Calculated properties

Task: estimate the r2SCAN-D4//ωB97X-D3(BJ) result for the gas-phase dissociation PtCl3 → PtCl2 + Cl (remark: not checked against measurements).
Answer: bond dissociation energy at 0 K 2.00 eV

Task: estimate the B2GP-PLYP-D3(BJ)//ωB97X-D3(BJ) result for the gas-phase dissociation SnCl3(OEt) → SnCl2(OEt) + Cl (remark: not checked against measurements).
Answer: bond dissociation energy at 0 K 3.53 eV

Task: estimate the CCSD(T)//ωB97X-D3(BJ) result for the gas-phase dissociation c-C4H6F2 → C4H6F (SMILES F[C]1CCC1) + F (parent molecule: 1,1-difluorocyclobutane) (remark: not checked against measurements).
Answer: bond dissociation energy at 0 K 5.24 eV

Task: estimate the r2SCAN-D4//ωB97X-D3(BJ) result for the gas-phase dissociation Ti(OMe)3(SMe) → Ti(OMe)2(SMe) + OCH3 (remark: not checked against measurements).
Answer: bond dissociation energy at 0 K 4.15 eV

Q: What does B2GP-PLYP-D3(BJ)//ωB97X-D3(BJ) give for C2F5CH2OH → CF3CFCH2OH + F (gas phase) (parent molecule: 2,2,3,3,3-pentafluoro-1-propanol) (remark: not checked against measurements)?
A: The bond dissociation energy at 0 K is 4.95 eV.

Q: What does CCSD(T)//ωB97X-D3(BJ) give for the gas-phase dissociation AlH2(SH) → AlH2 + SH (remark: not checked against measurements)?
A: The bond dissociation energy at 0 K is 4.13 eV.

Task: estimate the B2GP-PLYP-D3(BJ)//ωB97X-D3(BJ) result for LuI2 → LuI + I (gas phase) (remark: not checked against measurements).
Answer: bond dissociation energy at 0 K 3.00 eV

Q: What does r2SCAN-D4//ωB97X-D3(BJ) give for the gas-phase dissociation Ir(hfac)(CO) → Ir(hfac) + CO (hfac: hexafluoroacetylacetonato) (remark: not checked against measurements)?
A: The bond dissociation energy at 0 K is 3.29 eV.

Q: What does ωB97M-V//ωB97X-D3(BJ) give for the gas-phase dissociation AlHI2 → AlHI + I (remark: not checked against measurements)?
A: The bond dissociation energy at 0 K is 3.46 eV.

Q: What does PBE0-D3(BJ)//ωB97X-D3(BJ) give for the gas-phase dissociation BMe(NH3) → BMe + NH3 (remark: not checked against measurements)?
A: The bond dissociation energy at 0 K is 0.49 eV.

Task: estimate the r2SCAN-D4//ωB97X-D3(BJ) result for the gas-phase dissociation Cr(acac)2 → Cr(acac) + acac (acac: acetylacetonato) (remark: not checked against measurements).
Answer: bond dissociation energy at 0 K 5.42 eV

Task: estimate the PBE0-D3(BJ)//ωB97X-D3(BJ) result for the gas-phase dissociation GeMe(NH2)3 → Ge(NH2)3 + CH3 (remark: not checked against measurements).
Answer: bond dissociation energy at 0 K 3.21 eV

Task: estimate the ωB97M-V//ωB97X-D3(BJ) result for AlOF → AlF + O (gas phase) (remark: not checked against measurements).
Answer: bond dissociation energy at 0 K 3.97 eV

Task: estimate the PBE0-D3(BJ)//ωB97X-D3(BJ) result for the gas-phase dissociation IrMe(CO) → Ir(CO) + CH3 (remark: not checked against measurements).
Answer: bond dissociation energy at 0 K 2.38 eV

Task: estimate the PBE0-D3(BJ)//ωB97X-D3(BJ) result for GaHI → GaI + H (gas phase) (remark: not checked against measurements).
Answer: bond dissociation energy at 0 K 1.06 eV

Q: What does B2GP-PLYP-D3(BJ)//ωB97X-D3(BJ) give for the gas-phase dissociation tmeda → (CH3)2NCH2CH2N(CH2)CH3 + H (parent molecule: tetramethylethylenediamine) (remark: not checked against measurements)?
A: The bond dissociation energy at 0 K is 3.78 eV.

Q: What does r2SCAN-D4//ωB97X-D3(BJ) give for the gas-phase dissociation SnCl3I → SnCl2I + Cl (remark: not checked against measurements)?
A: The bond dissociation energy at 0 K is 3.40 eV.

Task: estimate the CCSD(T)//ωB97X-D3(BJ) result for GaCl(OH2) → GaCl + H2O (gas phase) (remark: not checked against measurements).
Answer: bond dissociation energy at 0 K 0.26 eV

Task: estimate the PBE0-D3(BJ)//ωB97X-D3(BJ) result for the gas-phase dissociation Pd(OH)2 → Pd(OH) + OH (remark: not checked against measurements).
Answer: bond dissociation energy at 0 K 2.52 eV

Task: estimate the r2SCAN-D4//ωB97X-D3(BJ) result for the gas-phase dissociation InMe(SiH3) → In(SiH3) + CH3 (remark: not checked against measurements).
Answer: bond dissociation energy at 0 K 1.24 eV

Q: What does B2GP-PLYP-D3(BJ)//ωB97X-D3(BJ) give for the gas-phase dissociation SiH2(OiPr) → SiH(OiPr) + H (remark: not checked against measurements)?
A: The bond dissociation energy at 0 K is 2.30 eV.

Q: What does r2SCAN-D4//ωB97X-D3(BJ) give for the gas-phase dissociation Rh(EtCp)(CO) → Rh(CO) + EtCp (remark: not checked against measurements; a ground state's spin is unsure)?
A: The bond dissociation energy at 0 K is 3.06 eV.

Q: What does PBE0-D3(BJ)//ωB97X-D3(BJ) give for the gas-phase dissociation MoCl5(NHMe) → MoCl5 + NHMe (remark: not checked against measurements)?
A: The bond dissociation energy at 0 K is 1.40 eV.

Task: estimate the r2SCAN-D4//ωB97X-D3(BJ) result for ZnCl(NC4H8) → Zn(NC4H8) + Cl (gas phase) (ligand: pyrrolidino) (remark: not checked against measurements).
Answer: bond dissociation energy at 0 K 4.50 eV